Calculated properties

4-fold vacancy in ZrO2 (Δμ(O) = −1.85 eV) by VASP (PBEsol, Makov-Payne) → relaxation energy of the first electron 0.976 eV, optical depth of the first electron 2.40 eV, correlation energy U 0.334 eV, binding energy 0.000 eV
Ba5Nb2O10 (C2, #5), O self-interstitial (O_i) by BEEF-vdW → binding energy of one added O atom 0.67 eV, volume that one added O atom takes up 8.6 Å³, change of the cell's net moment with one O atom added 0.00 μB
Lu2CI2 (R-3m, #166) by optB86b-vdW → magnetic moment 0.00 μB per atom
Ti3As2S6 (R-3m, #166) by r²SCAN+rVV10 → density 3.57 g/cm³, energy above competing phases 10 meV/atom, cohesive energy 4.81 eV/atom, states at Fermi level 0.12 per eV per atom
NiAs2 (Pbca) by DFT-r2SCAN → density 7.20 g/cm³, energy above competing phases -53 meV/atom, cohesive energy 3.74 eV/atom, states at Fermi level 0.14 per eV per atom; vs experiment: density 7.2 g/cm³ (pararammelsbergite, 298 K)
Si, doped with 10^19.85 cm⁻³ Ga, grown at 1200 °C by VASP (PBEsol with hybrid band edges) (remark: in holes, at the solubility limit) → log10 of the doping limit per cm³ 20.04
LuAlO3 (R3c, #161) by DFT-r2SCAN → electronic permittivity by r2SCAN 3.89
scheelite-type TlTcO4 by DFT-HSE06 → theoretical least direct gap 2.92 eV